Ac4CuO7 (space group C2/m) by DFT (r2SCAN) => ΔE_f -3.15 eV/atom
MgHg2CdTe4 (space group I-42m) by r2SCAN + spin-orbit coupling => spin-orbit split-off energy 0.79 eV, energy separation of the spin-split valence bands 1 meV, valence-band linear Rashba/Dresselhaus spin-splitting coefficient 0.27 eV Å, SOC-induced conduction-band spin splitting 0.00 meV, spin-splitting parameter α of the conduction band 0.09 eV Å
GaPtLaCa (space group Amm2) by DFT (r2SCAN) => 5d orbital population per La atom (occupied states) 2.2, band center ε_5d − E_F of occupied La states -2.26 eV, 4f orbital population per La atom (occupied states) 0.2, band center ε_4f − E_F of occupied La states -1.92 eV, 5d orbital population per Pt atom (occupied states) 9.0, band center ε_5d − E_F of occupied Pt states -3.41 eV
WKRb2Cl8 (space group P-1) by r2SCAN+U+rVV10 shifted to the HSE06 gap => static refractive index n(0) 1.91, ε_inf 3.66, refractive index n (λ = 589 nm) 1.88, long-wavelength birefringence 0.157, birefringence at 589 nm 0.123, direct absorption edge (α = 1 μm⁻¹) 1.54 eV
Pt2NiLiO6 (space group C2/m) by r2SCAN+U => theoretical smallest valence-to-conduction band separation at the same k-point 0.83 eV, theoretical band gap including spin-orbit coupling 0.54 eV
SnRhMg (space group F-43m) by DFT (r2SCAN) => 4d orbital population per Rh atom (occupied states) 8.7, band center ε_4d − E_F of occupied Rh states -2.37 eV, 5s orbital population per Sn atom (occupied states) 1.5, band center ε_5s − E_F of occupied Sn states -7.69 eV, 5p orbital population per Sn atom (occupied states) 3.0, band center ε_5p − E_F of occupied Sn states -3.03 eV
Ba3SeS2 (space group P-3m1) by r2SCAN+rVV10 => band gap pressure coefficient -35.0 meV/GPa, theoretical volumetric deformation potential of the energy gap 1.56 eV, theoretical logarithmic volume derivative of the minimum direct bandgap 2.06 eV, bulk modulus −V(∂P/∂V) 44.5 GPa
PtPdCa2Ge4 (space group Amm2) by DFT (r2SCAN) => first-neighbor distance r(Pd–Ge) 2.60 angstrom, first-neighbor distance r(Pt–Ge) 2.60 angstrom, first-neighbor distance r(Ca–Pd) 2.96 angstrom, first-neighbor distance r(Ca–Pt) 2.96 angstrom